Ti2WAl3 [R-3m]; SevenNet-l3i5 (machine-learned potential); bulk modulus: 106 GPa
rhombohedral titanium selenide Ti2Se3 [#167], +1% (0001) biaxial strain; hybrid DFT (HSE06); energy relative to the unstrained cell: 1.436 meV/atom; mean in-plane stress, positive in tension: 1.095 GPa
trigonal Al1 As2 Ga3 N2 [#156]; r2SCAN-L; formation energy: -0.21 eV per atom
tetragonal intermetallic ZrV5W2 [#139]; DFT (r2SCAN); density of states within about 0.2 eV of the Fermi level: 1.490 states/eV per atom
tetragonal intermetallic LaCu2Zn2 [#139], +3% (110) biaxial strain; PET-OMAD-S (machine-learned potential); lowest optical phonon at the zone centre (negative if imaginary): 86.97 cm⁻¹
orthorhombic Hg1 Se1 Te3 Zn3 [#25]; SevenNet-l3i5 (machine-learned potential); lowest optical phonon at the zone centre (negative if imaginary): 26.49 cm⁻¹
rhombohedral C5 N4 [#161], under 1.5 GPa pressure; r2SCAN+D3(BJ); computed smallest direct gap: 5.949 eV
Zr4CN [Cmmm]; DFT-PBEsol; density of states within about 0.2 eV of the Fermi level: 0.628 states/eV per atom
trigonal intermetallic Au2AgSn2 [#156]; PET-OMat-S (machine-learned potential); elastic constant C44: 3.46 GPa; Poisson's ratio (Hill average): 0.473; longitudinal speed of sound in a polycrystal: 2.534 km/s; transverse speed of sound in a polycrystal: 0.568 km/s; elastic Debye temperature: 67.81 K
tetragonal ordered Hf0.5Ti0.5N [#141]; SevenNet-0 (machine-learned potential); bulk modulus: 292 GPa
monoclinic Cu2 S2 Sc2 Se1 Te1 [#8]; DFT-PBEsol (remark: doubtful: the gap is so narrow that the bands may be crossed or inverted); computed band gap: 0.14 eV
ScBiS3 [R3c], +0.8% uniaxial strain along [1-100]; hybrid DFT (HSE06); computed smallest direct gap: 2.489 eV; energy relative to the unstrained cell: 0.266 meV/atom; uniaxial stress, positive in tension: 0.450 GPa
orthorhombic intermetallic Nb6WAl [#65]; hybrid DFT (HSE06); density of states within about 0.2 eV of the Fermi level: 0.625 states/eV per atom; shear modulus (Hill average): 64.10 GPa; Young's modulus (Hill average): 172.8 GPa; Poisson's ratio (Hill average): 0.348; longitudinal speed of sound in a polycrystal: 5.449 km/s; transverse speed of sound in a polycrystal: 2.632 km/s
cubic H1 K3 O4 Se1 [#215]; MACE-MPA-0 (machine-learned potential) (remark: without LO-TO splitting); highest zone-center phonon frequency: 747 cm⁻¹
tetragonal Ge5 Si1 [#119]; DFT (r2SCAN); lowest optical phonon at the zone centre (negative if imaginary): 81.59 cm⁻¹; mean lattice thermal conductivity at 300 K: 46.89 W/(m K); lattice thermal conductivity across the c axis at 300 K: 51.10 W/(m K); mean lattice thermal conductivity at 300 K with a single isotope of each element: 53.42 W/(m K)
monoclinic intermetallic MgAgAl4 [#12]; MACE-MPA-0 (machine-learned potential) (remark: without LO-TO splitting); highest zone-center phonon frequency: 257 cm⁻¹
orthorhombic lithium thallium chloride Li2TlCl3 [#71]; DFT (r2SCAN); mean electron effective mass: 0.56 electron masses
trigonal yttrium lithium selenide YLiSe2 [#164]; PET-OMat-S+D3(BJ) (machine-learned potential); shear modulus (Hill average): 29.66 GPa; Young's modulus (Hill average): 72.69 GPa; elastic constant C11: 99.09 GPa; elastic constant C12: 29.77 GPa; elastic constant C13: 14.25 GPa; elastic constant C33: 85.90 GPa
monoclinic rhodium aluminum iodide RhAlI6 [#5]; SevenNet-0+D3(BJ) (machine-learned potential) (remark: without LO-TO splitting); highest zone-center phonon frequency: 213 cm⁻¹
monoclinic lithium tin iodide LiSn2I5 [#5], +1% axial strain in the [100] direction; DFT (r2SCAN); energy relative to the unstrained cell: 0.203 meV/atom; uniaxial stress, positive in tension: 0.159 GPa
rhombohedral lutetium tantalum oxide Lu6TaO12 [#148]; DFT-PBEsol; formation energy: -3.41 eV per atom
K3Zn2F7 [I4/mmm], +0.8% biaxial strain in the (100) plane; PET-MAD-S 1.6 (machine-learned potential); energy relative to the unstrained cell: 0.664 meV/atom; mean in-plane stress, positive in tension: 0.928 GPa
trigonal intermetallic Pd2CuSn2 [#164], same cell size and shape as Pd2AgSn2; BEEF-vdW; density of states within about 0.2 eV of the Fermi level: 0.308 states/eV per atom
Sc2O2Te [P-3m1]; SevenNet-0 (machine-learned potential); shear modulus (Hill average): 35.11 GPa; Young's modulus (Hill average): 92.19 GPa; elastic constant C11: 134.6 GPa; elastic constant C12: 79.06 GPa; elastic constant C13: 51.79 GPa; elastic constant C33: 114.8 GPa